Within HSE06-D3(BJ)//r2SCAN+rVV10, the reaction O-WCl3(OH)* + H2O → O-WCl2(OH)2* + HCl (co-reactant's ligand exchange; following O-H* + WCl5 → O-WCl4* + HCl and then O-WCl4* + H2O → O-WCl3(OH)* + HCl; the grafted W is bonded to one O and one OH of the surface) on OH-terminated α-cristobalite SiO2(101), 4.9 single SiOH/nm² (in-plane supercell area 1.63 nm²) (remark: not checked against measurements) is found to have an adsorption energy before reaction (negative if bound) of -1.20 eV, a reaction energy (from the separated reactants to the separated products) of 0.20 eV, a reaction energy (from the separated reactants to the separated products, at the best site found) of 0.22 eV, a reaction energy (from the separated reactants to the adsorbed products, before desorption) of -0.23 eV and a desorption energy of the gaseous product of 0.42 eV.
Within HSE06-D3(BJ)//r2SCAN+rVV10 with a ωB97M-V cluster correction, the etch step (*N)3Si(NH2) + HCl(g) → (*N)2SiCl(NH2) + *NH (HCl breaking the Si-N back bond) on β-Si3N4(10-10) with a mixed termination of 4.5 NH2 nm⁻² and 4.5 NH nm⁻² (A_cell = 1.32 nm²) (remark: not checked against measurements; a proton is already shared or passed in the adsorbed state) is found to have an adsorption energy before reaction (negative if bound) of -1.46 eV.